Computed values

(101) Cu2MnTe3 surface (Fdd2) by r²SCAN → specific surface energy 0.2 J/m^2
(010) Ca2AlNbO6 surface (P2_1/c) by r²SCAN → specific surface energy 1.4 J/m^2
(112) γ-ZrH surface (P4_2/mmc) by r²SCAN → specific surface energy 1.8 J/m^2
(310) LaOS surface (Cmce) by r²SCAN → specific surface energy 0.8 J/m^2
Ti2NbBi (P42/mmc), (112) surface by r²SCAN → specific surface energy 1.4 J/m^2
NiPdSi2 (P21/m), (11-1) surface, no spin by r²SCAN → specific surface energy 1.5 J/m^2
(001) Sr2CdAs2 surface (Cmc2_1) by r²SCAN (remark: may be polar) → specific surface energy 0.8 J/m^2
chalcopyrite MgSiAs2 (I-42d), (102) surface by r²SCAN → specific surface energy 0.8 J/m^2
(10-10) Ti10Ge3As3 surface (P-62m) by r²SCAN → specific surface energy 1.8 J/m^2
(0001) KNi2Ga9 surface (P6/mmm), spin polarization neglected by r²SCAN → specific surface energy 0.7 J/m^2
(112) Sr2Mn2CuAs2O2 surface (I-4m2) by r²SCAN → specific surface energy 1.2 J/m^2
(110) alpha-MoSi2 surface by r²SCAN → specific surface energy 2.3 J/m^2
Sr3Ta4O12 (Im-3), (310) surface by r²SCAN → specific surface energy 1.3 J/m^2
BaMg5Au2 (Immm), (001) surface by r²SCAN → specific surface energy 0.8 J/m^2
(31-3) Mn2Pd5Au5 surface (C2/m) by r²SCAN → specific surface energy 1.2 J/m^2
(100) Pr12Ni6Zn surface (Im-3), spin polarization neglected by r²SCAN → specific surface energy 1.0 J/m^2
(001) Nb3NiSi3 surface (C2/m), spin polarization neglected by r²SCAN → specific surface energy 2.0 J/m^2
(0001) Ge2Te3 surface (P-31m) by r²SCAN+rVV10 → specific surface energy 0.2 J/m^2
(10-14) Cr3N2 surface (R-3c) by r²SCAN → specific surface energy 1.7 J/m^2
Mn2Co3Al (P-3m1), (11-20) surface by r²SCAN → specific surface energy 2.4 J/m^2
(211) ordered In0.75Ga0.25P surface (I-42m) by r²SCAN → specific surface energy 0.9 J/m^2
(010) Sc2SiTe surface (Cmcm) by r²SCAN → specific surface energy 0.1 J/m^2
(110) fluorite-type RaF2 surface by r²SCAN → specific surface energy 0.4 J/m^2
Mn12Ge5 (I4/m), (110) surface by r²SCAN → specific surface energy 1.3 J/m^2